DFT results

2H-stannic sulfide in P-3m1, manganese-on-tin substitution (Mn_Sn), site fraction 1/9 by PBEsol+SOC -> M_tot per cell 2.999 μB, maximum atom-resolved spin moment 2.934 μB, highest atom-resolved orbital moment m_L in absolute value 0.002 μB
In2AlSb3 in Imm2, (010) surface, 6.8 Å film by PBEsol -> VBM depth below vacuum 4.69 eV
C2NH8Br in P21/m, germanium-on-nitrogen substitution (Ge_N), site fraction 1/4 by r²SCAN -> M_tot per cell 1 μB, maximum atom-resolved spin moment 0.172 μB
Cu4Zn5(110) in I4/mmm, slab thickness = 11.2 Å by SevenNet-l3i5 (machine-learned potential) -> specific surface energy 1.08 J m-2
ScGeSbTe4 in Cm, neutral missing scandium atom (v_Sc) (site 2 of 2), 42-site supercell, all Δμ = 0 relative to the elemental phases by r²SCAN (remark: doubtful) -> energy of formation 4.68 eV
MgPt5Ag2(100) in I4/mmm, slab thickness = 3.9 Å by r2SCAN+SOC (remark: doubtful: it includes the strain energy of another functional's geometry) -> specific surface energy 1.76 J m-2
In4Se3S in P-3m1, neutral Se vacancy (site 2 of 3), 48-atom cell, from the pure elements by optB88-vdW (remark: doubtful: it includes the strain energy of another functional's geometry) -> energy of formation 1.93 eV
scheelite-type calcium molybdenum oxide in I41/a by HSE06 -> electron effective mass m* 2.36 m₀
Ba4Ta2O9 in P63/m, Re substituting for Ta, 1 in 4 by r²SCAN (remark: doubtful) -> maximum atom-resolved spin moment 0.960 μB
K2NaCrF6(110) in Fm-3m, slab thickness = 11.7 Å by LDA -> electron affinity 3.09 eV
Ag3PSe4 in Pmn21, Cu substituting for P, 1 in 4 by r2SCAN+D3(BJ)-ATM -> calculated largest energy gap near the Fermi level 0.834 eV, calculated E_LUMO − E_HOMO 0.000 eV
SrMgPd5P2 in P4/mmm by LDA -> mean density of states in a window of roughly ±0.4 eV centred on E_F 0.339 states/eV per atom
Ti3Pd3Ge2Si, slab cut parallel to the (10-10) plane, ca. 11 Å thick, in the ordered crystal's own setting, outermost Ge sites occupied by Sn by HSE06 -> calculated electronic band gap 0.00 eV
Sr2AuGe3 in Fmmm, zinc-on-gold substitution (Zn_Au), site fraction 1/4 by r²SCAN -> mean density of states in a window of roughly ±0.4 eV centred on E_F 0.239 states/eV per atom
Ga3Al5P5As3 in Cm by r²SCAN -> lattice parameter a 25.70 Å, unit cell dimension b 3.924 Å, c-axis length 6.788 Å, β (conventional cell) 94.99 degrees
Cs2KRhCl6(110) in Fm-3m, slab thickness = 11.2 Å by HSE06 -> calculated minimum direct band gap 3.050 eV